Calculated properties

1. Ru (ruthenium metal) in P6<sub>3</sub>/mmc, No. 194, Cu_Ru-B_i pair, 96-atom host supercell: PBEsol on rescaled r2SCAN geometries (remark: not checked against measurements) E<sub>b</sub> of the most stable configuration found (E<sub>b</sub> > 0 for attraction) 0.246 eV
2. Mo (molybdenum) in Im-3m, No. 229, pair of boron and oxygen interstitials, 108-atom host supercell: r²SCAN (remark: not checked against measurements; the interaction reaches far, so further shells and periodic images may matter) E<sub>b</sub> of the most stable configuration found (E<sub>b</sub> > 0 for attraction) 0.509 eV